DFT results

## CoMgCr4O8 (F-43m), N substituting for O (next to 1 Co and 3 Cr), 12.5% N
AM05 results
remark: not the ground state; doubtful: the moment doesn't fit the electron count, so bands are partly filled on this k-mesh
calculated HOMO-LUMO gap: 0.000 eV

## W4S5Te3 (Pm), neutral missing S atom (V_{S}) (site 1 of 5), 24-atom supercell, referenced to the pure elements
PBE+D3(BJ) results
energy of formation: 3.9 eV

## SbPO4 (P21/m), Sn substituting for P, 1 in 4
PBE+D3(BJ) results
remark: doubtful
substitutional energy: 5.0 eV

## cobalt monoboride (CoB) (Pnma), (0 0 1) surface plane, 3.9 Å thick film
GGA-PBE results
surface energy σ: 3.0 J/m²

## PtMn3(0001) surface (P63/mmc), 7.9 Å thick film
r2SCAN meta-GGA results
remark: doubtful
surface energy σ: 2.7 J/m²

## Pb5S4Se (R-3m)
GGA-PBEsol results
remark: without LO-TO splitting
top zone-centre optical mode: 231 cm⁻¹

## Si6SnC5 (P31m)
SevenNet-l3i5 (machine-learned potential) results
compression modulus: 114 GPa

## NbTiSe2Te2 (Pm), P substitutional on Se (P_{Se}) (next to 1 Nb and 2 Ti), sublattice concentration 1/8
PBE+D3(BJ) results
cell parameter a: 6.159 Å
length of lattice vector b: 3.554 Å
lattice constant c: 6.266 Å
mean dopant–neighbour distance over the 3 closest atoms: 2.421 Å
lattice volume change on a per-atom basis: -0.906 %

## Sn3SeS2O3, 2D form
GGA-PBE results
remark: doubtful
CBM depth below vacuum: 5.1 eV

## Co3Si2 (P-6m2), (11-20) surface, 3.8 Å film
DFT-LDA results
density of states within about 0.2 eV of the Fermi energy: 1.097 states/eV per atom
spin polarization near the Fermi level: -24.15 %
max. atomic spin moment ms: 0.502 μ_B

## MoWS3Se (Pm), 2D form, layer count 1
r2SCAN+rVV10 results
remark: doubtful
CBM depth below vacuum: 4.2 eV

## CsTlClI (P4mm), (110) surface, 13.7 Å film
r2SCAN meta-GGA results
ionization energy: 5.2 eV

## hafnium zirconate (HfZrO4) (P21/m), (0 1 0) surface plane, 7.1 Å thick film
PBE0@PBE results
CBM depth below vacuum: 1.3 eV

## Al2GaRu2Pt(1 0 0) surface (Cmmm), 4.2 Å thick film
GGA-PBE results
remark: doubtful
density of states at the Fermi energy: 0.967 states/eV per atom

## Bi2Na2S3Te(0 1 0) surface (Cm), 4.2 Å thick film
PBE0@PBE results
ionization energy: 5.8 eV

## In3P2Sb(0 1 0) surface (Imm2), 12.9 Å thick film
GGA-PBEsol results
CBM depth below vacuum: 4.1 eV